{"formula": "monoclinic MgV2O6", "sg": "C2/m, No. 12", "xc": "HSE06", "softest optical mode frequency at q = 0 (negative if unstable) [cm^-1]": 88.54}
{"formula": "cubic Pt4AlGa3", "sg": "Im-3m, No. 229", "xc": "PBEsol", "formation energy [eV/atom]": -0.60}
{"formula": "rhombohedral BaLiCuSi", "sg": "R3m, No. 160", "case": "keeping the BaPdCuSi lattice", "xc": "r²SCAN", "mean distance to the closest neighbouring atom [Å]": 2.636, "average distance from the Li site to its 6 nearest neighbors [Å]": 2.542}
{"formula": "monoclinic HfAg", "sg": "P2_1/m, No. 11", "case": "keeping the HfPd lattice", "xc": "HSE12s", "calculated energy band gap [eV]": 0.00}
{"formula": "RuAl5", "sg": "Pmmm", "xc": "optPBE-vdW", "V/N [Å3/atom]": 15.4}
{"formula": "orthorhombic KSrI3", "sg": "Cmcm, No. 63", "case": "at a pressure of 4 GPa", "xc": "PBEsol", "softest optical mode frequency at q = 0 (negative if unstable) [cm^-1]": 20.35, "orientationally averaged electronic relative permittivity εr,∞": 4.020, "static refractive index n(0) averaged over directions": 2.005}
{"formula": "orthorhombic ZrTa3Al2", "sg": "Fmm2, No. 42", "xc": "PBEsol", "V/N [Å3/atom]": 17.6}
{"formula": "trigonal Ir2Ni", "sg": "P-3m1, No. 164", "case": "-2% strain applied along the [11-20] axis", "xc": "PBEsol", "magnetic moment per atom [μB/atom]": 0.02}
{"formula": "rhombohedral LuAuSSe", "sg": "R-3m, No. 166", "case": "keeping the LuAgSSe lattice", "xc": "r²SCAN", "remark": "without LO-TO splitting", "highest optical phonon frequency at Γ [cm^-1]": 295}
{"formula": "monoclinic VCrNbC3", "sg": "C2, No. 5", "xc": "MACE-MPA-0 (machine-learned potential)", "V/N [Å3/atom]": 9.7}
{"formula": "tetragonal HfTiAu2", "sg": "P4mm, No. 99", "case": "at a pressure of 2.5 GPa", "xc": "LDA", "V/N [Å3/atom]": 17.0}
{"formula": "ZrPd3Au2", "sg": "Cmmm", "case": "-2% biaxial strain in the (001) plane", "xc": "PBEsol", "DOS near EF (about ±0.2 eV) [states/eV per atom]": 0.369, "strain energy Es [meV atom⁻¹]": 9.722, "average in-plane normal stress (+ tensile, − compressive) [GPa]": -5.048}
{"formula": "Co3PdSi4", "sg": "R3", "xc": "MS2", "DOS near EF (about ±0.2 eV) [states/eV per atom]": 0.433}
{"formula": "orthorhombic La2ZrTaGe2", "sg": "Immm, No. 71", "case": "keeping the La2HfZrGe2 lattice", "xc": "r²SCAN", "softest optical mode frequency at q = 0 (negative if unstable) [cm^-1]": 64.90}
{"formula": "BaPdAgGa", "sg": "R3m", "xc": "PBEsol", "V/N [Å3/atom]": 24.2}
{"formula": "orthorhombic TlNbO4", "sg": "Pnc2, No. 30", "xc": "SevenNet-l3i5 (machine-learned potential)", "formation energy [eV/atom]": -1.74}
{"formula": "HfH2Se2", "sg": "C2/m", "xc": "vdW-DF-cx", "V/N [Å3/atom]": 21.9}
{"formula": "monoclinic LaLuNb2O8", "sg": "Cm, No. 8", "xc": "r²SCAN+D3(BJ)-ATM", "remark": "doubtful: it includes the strain energy of another functional's geometry", "formation energy [eV/atom]": -3.35}
{"formula": "orthorhombic Cs3RbBr4", "sg": "Cmmm, No. 65", "xc": "r²SCAN", "formation energy [eV/atom]": -2.10}
{"formula": "CrB-type VB", "sg": "Cmcm, No. 63", "xc": "vdW-DF3-opt2", "formation energy [eV/atom]": -0.87, "expt.": "formation enthalpy = -138.49 kJ/mol (298 K)"}
{"formula": "monoclinic SrAsH", "sg": "P2_1/m, No. 11", "case": "under biaxial strain of +1.6% in the (010) plane", "xc": "PET-OMAD-S (machine-learned potential)", "strain energy Es [meV atom⁻¹]": 2.128, "average in-plane normal stress (+ tensile, − compressive) [GPa]": 0.957}
{"formula": "orthorhombic GeSiO4", "sg": "Cmmm, No. 65", "case": "under biaxial strain of +1% in the (001) plane", "xc": "LDA", "calculated lowest direct band-gap energy E_dir [eV]": 2.986}
{"formula": "trigonal KNaAsH", "sg": "P3m1, No. 156", "case": "keeping the KNaPH lattice", "xc": "vdW-DF2", "softest optical mode frequency at q = 0 (negative if unstable) [cm^-1]": 68.39}
{"formula": "orthorhombic TaTiN2", "sg": "Pmn2_1, No. 31", "xc": "r²SCAN", "DOS near EF (about ±0.2 eV) [states/eV per atom]": 0.468}
{"formula": "hexagonal Ti4GePN2", "sg": "P-6m2, No. 187", "case": "keeping the V4GePN2 lattice", "xc": "r²SCAN", "mean distance to the closest neighbouring atom [Å]": 2.158, "average distance from the Ti site to its 3 nearest neighbors [Å]": 2.054}
{"formula": "MnCo2Al4", "sg": "R-3m", "xc": "r²SCAN", "remark": "not the ground state", "magnetic moment per atom [μB/atom]": 0.49}
{"formula": "hexagonal W2Mo3C5", "sg": "P-6m2, No. 187", "xc": "MACE-MPA-0 (machine-learned potential)", "formation energy [eV/atom]": -0.11}
{"formula": "γ-Si3N4", "sg": "Fd-3m", "case": "+4.5% uniaxial strain along [111], other dimensions held", "xc": "PET-OMat-S (machine-learned potential)", "strain energy Es [meV atom⁻¹]": 35.97, "uniaxial stress (tension positive) [GPa]": 29.14}
{"formula": "HgSnAs2", "sg": "I-42d", "xc": "HLE16", "calculated energy band gap [eV]": 0.00}
{"formula": "tetragonal NbPt", "sg": "P4/mmm, No. 123", "xc": "LDA (VWN)", "DOS near EF (about ±0.4 eV) [states/eV per atom]": 0.642}
{"formula": "delafossite CuAlO2", "sg": "R-3m", "case": "+1% biaxial strain in the (10-10) plane", "xc": "r²SCAN", "softest optical mode frequency at q = 0 (negative if unstable) [cm^-1]": 157.2, "average lattice thermal conductivity at room temperature [W/(m·K)]": 58.80, "κ_lat ⊥ c at room temperature [W/(m·K)]": 52.51, "c-axis phonon thermal conductivity κph at room temperature [W/(m·K)]": 71.36, "orientation-averaged phonon thermal conductivity at room temperature for isotopically pure material [W/(m·K)]": 59.60, "expt.": "unstrained CuAlO2 (delafossite, R-3m): thermal conductivity = 3.5 W/(m K) (298 K, bulk material)"}
{"formula": "monoclinic ZnAlSiN3", "sg": "P2_1, No. 4", "xc": "MS-B86bl", "formation energy [eV/atom]": -0.89}